## gaseous SnOF2, name: difluorooxotin
ωB97M-V//ωB97X-D3(BJ) results
remark: not checked against measurements; spin-contaminated
anion vertical detachment energy: 4.09 eV

## gaseous MnO2, name: manganese dioxide
ωB97M-V//ωB97X-D3(BJ) results
remark: not checked against measurements; the double hybrid and the other functionals disagree; spin-contaminated
anion vertical detachment energy: 2.76 eV

## gaseous FeBr, name: iron monobromide
PBE0-D3(BJ)//ωB97X-D3(BJ) results
remark: not checked against measurements
anion vertical detachment energy: 1.63 eV

## gaseous PbOCl2, name: dichlorooxolead
r2SCAN-D4//ωB97X-D3(BJ) results
remark: not checked against measurements; not a one-electron transition, so may not be a spectrum's first strong band
anion vertical detachment energy: 4.43 eV

## gaseous Ir(acac), name: (acetylacetonato)iridium
PBE0-D3(BJ)//ωB97X-D3(BJ) results
remark: not checked against measurements; a ground state's spin is unsure; not a one-electron transition, so may not be a spectrum's first strong band
anion vertical detachment energy: 1.36 eV

## gaseous InMe3(NH3), name: amminetrimethylindium
r2SCAN-D4//ωB97X-D3(BJ) results
remark: not checked against measurements; the ion is at best metastable
vertical detachment energy (VDE) of the anion as a loosely bound fragment complex: 1.21 eV

## gaseous HfMe2, name: dimethylhafnium
CCSD(T)//ωB97X-D3(BJ) results
remark: not checked against measurements; spin-contaminated
anion vertical detachment energy: 0.50 eV

## gaseous PdCpF, name: (cyclopentadienyl)fluoropalladium
PBE0-D3(BJ)//ωB97X-D3(BJ) results
remark: not checked against measurements
anion vertical detachment energy: 2.46 eV